DFT results

formula  space group  system  theory  remark  E − E(C2/m ordering) [meV atom⁻¹]
ordered Hf0.5Ti0.5Se2  No. 5  -  HSE06+D3(BJ)  doubtful: it includes the strain energy of another functional's geometry  0.604
Co2 Pd1 Se4  No. 1  P1 configuration  LDA  doubtful: it includes the strain energy of another functional's geometry  20.73
Hg1 Pb3 Te4  No. 15  P1-ordered, unlike-pair fraction 42%  ωB97X  doubtful: it includes the strain energy of another functional's geometry  -35.59
Ga2 In1 N5 Sc2  No. 2  P-1-ordered, unlike-pair fraction 56%  r²SCAN  doubtful: it includes the strain energy of another functional's geometry  -0.890